| Crystal | Space group | System | Functional | Mean surface energy [J/m²] | Mean tensile surface stress averaged over directions [N/m] |
|---|---|---|---|---|---|
| Ga₂ZnBaSi | Imm2, no. 44 | (112) face, terminated by Ga over BaZnGa and, on the other side, terminated by Si over BaZnGa | r2SCAN meta-GGA | 0.74 | 1.4 |